With r2SCAN+SOC, we obtain for In3LaMgSr3 [R3m] (remark: doubtful: it includes the strain energy of another functional's geometry) an energy of mixing from La4MgIn3 and Sr4MgIn3 in the R-3m structure of 11.07 meV/atom. Calculations on Sr2La2MgIn3 [R3m] with mBEEF (remark: doubtful: it includes the strain energy of another functional's geometry) yield an energy of mixing from La4MgIn3 and Sr4MgIn3 in the R-3m structure of 16.90 meV/atom.